Simulation summary

When an extra Al atom in porous organosilicate glass (SiCOH) with two methyl groups to three Si (charge +2, Fermi level at mid-gap, mean over cells' lowest sites) is calculated with r2SCAN+rVV10 on r2SCAN geometries (remark: not checked against measurements; the glass is a bond-switching model), the E_sol (ref. bulk Al) is 3.57 eV and the E_sol vs. isolated Al atom is -0.16 eV.
We ran scalar-relativistic Hartree-Fock on an isolated neutral Nb–Mo atom pair (lowest electronic state found, relative to the separated-atom limit) (remark: not checked against measurements) and found that its potential energy of interaction with the atoms 0.3 Å apart is 10359.2 eV, its potential energy of interaction with the atoms 0.35 Å apart is 7024.6 eV, its potential energy of interaction with the atoms 0.4 Å apart is 5011.2 eV, its potential energy of interaction with the atoms 0.45 Å apart is 3512.7 eV, its potential energy of interaction with the atoms 0.5 Å apart is 2522.9 eV and its potential energy of interaction with the atoms 0.6 Å apart is 1414.7 eV.
When the reaction Ir(cod)* + O* → Ir* + cyclo[CH(O)CH2CH2CHCHCH2CH2CH]* on Ir(111) (cod: 1,5-cyclooctadiene) is calculated with r2SCAN+rVV10//rev-vdW-DF2 (remark: this method puts whole depositions too far uphill), the energy change of the surface reaction, each species adsorbed on its own is 1.58 eV.
When the etch step *PtBr + *Br → PtBr2(g) (the Pt is an adatom, and takes Br from the terrace) on Pt(111) with 3.7 Br per nm² on its terrace (1.07 nm² cell) is calculated with r2SCAN+rVV10 (remark: its electronic state is in doubt; other bonds change too; the open-shell product is less sure), the ΔZPE for the step to the separated products is -0.02 eV.
When C–F bond cleavage in chemisorbed CF, leaving C and F adatoms on Mo(110) is calculated with RPBE//rev-vdW-DF2 (remark: not checked against measurements), the energy change of the surface reaction, each species adsorbed on its own is -1.19 eV.
We ran harmonic transition-state theory on optB88-vdW//rev-vdW-DF2 on the reaction CH2C* → CHC* + H* on Si-terminated tetragonal MoSi2(112) (remark: the same calculation in rev-vdW-DF2 missed its lab check on barriers; the surface itself rearranges) and found that its log10 of the forward rate constant in s⁻¹ at 200 °C is -1.5, its log10 of the forward rate constant in s⁻¹ at 300 °C is 1.1 and its log10 of the forward rate constant in s⁻¹ at 400 °C is 2.9.
When an In atom (bonded to 5 O; 3.47 Å from the defect) at an O vacancy holding one H (charge +1; as H on metal; the missing O was bonded to 2 In and 2 Ga; nearest metals Ga at 1.9 Å, In at 2.2 Å, Ga at 2.6 Å, In at 2.8 Å and In at 3.5 Å) in amorphous InGaZnO4 (cooled at 270 K/ps) is calculated with DFT-r2SCAN (remark: such values missed their lab check, which had only other elements; a learned potential made the glass), the C_Q (e²qQ/h) of ¹¹⁵In is -221 MHz and the electric field gradient asymmetry parameter is 0.54.
When the reaction iPr-dad* → CH3CH(CH3)NCHCHNC(CH3)CH3* + H* on Ni/Si-terminated NiSi(111) (iPr-dad: 1,4-diisopropyl-1,4-diazabutadiene) is calculated with optB88-vdW//rev-vdW-DF2 (remark: the same calculation in rev-vdW-DF2 missed its lab check), the transition-state energy referenced to the vapour-phase reactant is -2.17 eV.